According to LAK, ZrRuPdSi2 [I-4m2] has an average volume per atom of 15.9 Å³ per atom.
At the DFT (LDA) level, Al<sub>2</sub>NiMo [Fm-3m, #225] ((001) biaxial strain, ε = +3%) (remark: without LO-TO splitting) shows a highest Γ-point phonon frequency of 327 1/cm.
According to DFT (r2SCAN), HfTaNi2Ge4 [P4mm] has a formation energy from the elements of -0.38 eV atom⁻¹.
According to DFT (r2SCAN), Cd<sub>2</sub>KRbP<sub>2</sub> [P-3m1, #164] (remark: without LO-TO splitting) has a highest Γ-point phonon frequency of 272 1/cm.
At the DFT (r2SCAN) level, Mo<sub>2</sub>HfC<sub>2</sub>N [P3m1, #156] shows a calculated E<sub>g</sub> of 0.00 eV.
According to r2SCAN+SOC, Zn<sub>2</sub>MoTa<sub>3</sub>C<sub>2</sub> [P3m1, #156] has an average volume per atom of 14.0 Å³ per atom.
According to DFT (LDA), Y<sub>4</sub>GaInSb<sub>6</sub> [Cm, #8] has a N(E) within ~0.4 eV of E<sub>F</sub> of 0.235 states/eV per atom.
According to DFT (PBEsol), Al<sub>2</sub>GaN<sub>3</sub> [P4/nmm, #129] ((110) biaxial strain, ε = -1.2%) has an average volume per atom of 8.6 Å³ per atom.